GaCo3Mn2 (Cmmm)
functional: DFT-r2SCAN
electric field gradient V_zz at Ga: -1.24 ×10²¹ V/m²
η of the EFG at Ga: 0.25
unsigned quadrupole coupling constant (QCC) of Ga: 5.13 MHz
highest-frequency Ga NQR line: 2.59 MHz

CdCeRbSe3 (Cmcm)
functional: r2SCAN+rVV10
average volume per atom: 31.1 A^3/atom

SnTa (P213)
functional: DFT-r2SCAN
reflectance trough wavelength: 410 nm
reflectance at the dip: 40 %

BaMgAu2 (Pnma)
functional: DFT-r2SCAN
ε′(633 nm): -9.2
absorptive part ε_2 of the complex permittivity for 633 nm light: 12

Co2CsP6O18 (C2/m)
functional: r2SCAN+U
unsigned quadrupole coupling constant (QCC) of Co: 110 MHz
highest-frequency Co NQR line: 21.5 MHz

Ce2Tl3NaSe6 (C2/m)
functional: DFT-HSE06
calculated min. direct gap: 1.16 eV
calculated energy gap including spin-orbit interaction: 1.04 eV
calculated spin-orbit-corrected direct band-gap energy: 1.04 eV

InIr2Y2 (C2/c)
functional: DFT-r2SCAN
average Bader charge of Y: 1.70 e
average Bader charge of Ir: -1.68 e
average Bader charge of In: -0.05 e

Ga2Mg3Se6 (R3)
functional: r2SCAN+rVV10
formation energy from the elements: -1.07 eV atom⁻¹

CrZn2Tl3F9 (C2/m)
functional: r2SCAN+U
effective electron mass in the b direction: 0.59 m0
electron effective mass at 6° from c*: 0.76 m0
electron effective mass in a direction tilted 6 degrees from the a axis: 4.6 m0

IrNa2H5 (Pnma)
functional: DFT-r2SCAN
mean Bader atomic volume of sodium: 9.2 Å^3
mean Bader atomic volume of iridium: 20.8 Å^3
mean Bader atomic volume of hydrogen: 8.4 Å^3

Ag3PdBa2Sb4 (P-4m2)
functional: r2SCAN+rVV10
crystal density: 7.57 g/cm³

K4GeO3N2H4 (P21/c)
functional: DFT-r2SCAN
nearest-neighbour N–H distance: 1.02 Å
nearest-neighbour Ge–O distance: 1.75 Å
nearest-neighbour K–O distance: 2.58 Å

SnGa5Mg6 (Cmmm)
functional: DFT-r2SCAN
DOS at E_F with SOC: 0.33 per eV per atom

RbAcVS4 (P21/m)
functional: r2SCAN+rVV10
calculated energy band gap: 0.28 eV

CsLiOs2O8 (C2/m)
functional: r2SCAN shifted to the HSE06 gap
refractive index for 589 nm light polarised at an angle of 35° to the a-axis: 1.88
refractive index at 589 nm in a direction 37° from the b axis: 1.98
n(589 nm) at 48° from c: 2.05

kesterite Ag2ZnGeS4 (I-4)
functional: DFT-HSE06
calculated energy band gap: 2.16 eV
lab value: Ag2ZnGeS4 (tetragonal, I-42m): band gap 2.5 eV